Simulation summary

When 6H-BaFeO₃ in P6₃/mmc, hexagonal is calculated with HSE (remark: doubtful: the cells may be in different spin or electronic states, so their differences needn't come from the stated change), the largest on-site spin moment is 4.073 μB.
We ran r²SCAN on the neutral Zn vacancy (V_{Zn}) (5-fold site) in Sr₂Zn₃Ga₄Si (strontium zinc gallium silicide) in P4̄m2, tetragonal (30-atom cell) and found that its average DOS within approximately ±0.4 eV of the Fermi level is 0.336 states/eV per atom.
When the (110) surface of LaYAuZn in P4mm (5.1 Å film) is calculated with HSE (remark: doubtful: it includes the strain energy of another functional's geometry), the surface energy per unit area is 0.97 J/m².
When a two-dimensional crystal of NbMoS₂Se₂ in Cm, monoclinic (2 layers) is calculated with HSE06+D3(BJ) (remark: doubtful), the workfunction is 5.77 eV.
When Mo at the Pt position (Mo_{Pt}) in L12 CoPt₃ (1 in 24) is calculated with GGA-PBEsol, the average DOS within approximately ±0.4 eV of the Fermi level is 1.250 states/eV per atom, the spin polarisation near the Fermi level is -44.02 %, the net spin magnetic moment per cell is 18.53 μB and the largest on-site spin moment is 1.839 μB.
When the (100) surface of HoCu2Si2 in I4/mmm (7.8 Å film) is calculated with GGA-PBEsol, the average DOS within approximately ±0.2 eV of the Fermi level is 1.486 states/eV per atom, the spin polarisation near the Fermi level is -72.02 % and the largest on-site spin moment is 3.667 μB.
We ran HSE12s on the (1 0 0) facet of TiFe₂Al₅ intermetallic in I4/mmm, tetragonal (7.8 Å film) (remark: doubtful: it includes the strain energy of another functional's geometry) and found that its surface energy per unit area is 1.55 J/m².
We ran r²SCAN on the neutral C vacancy (V_{C}) (site 1 of 4) in SnSi₅C₄Ge₂ in Pmm2, orthorhombic (48-atom cell) and found that its average nearest-neighbor outward relaxation at the defect site is -0.282 Å and its maximum host-atom displacement is 1.840 Å.
When Ta₃Nb₂Ge (tantalum niobium germanide) in Cmmm, orthorhombic is calculated with PET-OMat-S (machine-learned potential), the average volume per atom is 17.7 A^3/atom.
When Ag at the Nb position (Ag_{Nb}) in Mg₃Nb₆O₁₁ (magnesium niobium oxide) in P3̄m1, trigonal (1 in 12) is calculated with HSE, the computed maximum bandgap in the neighbourhood of the Fermi energy is 0.728 eV and the computed energy gap between occupied and unoccupied states is 0.728 eV.
When a thin (001)-oriented layer of Ti₅MoMn₆ intermetallic (about 12 Å thick ({110} on the underlying cubic axes), with Hf for the outermost Ti) is calculated with r²SCAN (remark: doubtful), the magnetic moment is 0.57 Bohr magnetons per atom.
We ran PBEsol+D3(BJ) on ZnAl₂SeTe₃ in P1, triclinic and found that its average volume per atom is 26.9 A^3/atom.